First-principles data

With r2SCAN meta-GGA, we obtain for F at the Σ3 (112)[1-10] symmetric tilt grain boundary (coherent twin) in bcc W (1.36 solute atoms per nm²) (remark: this method missed its lab check) an impurity segregation energy at its preferred segregation site, relative to its preferred site in bulk tungsten (negative if bound) of -1.15 eV.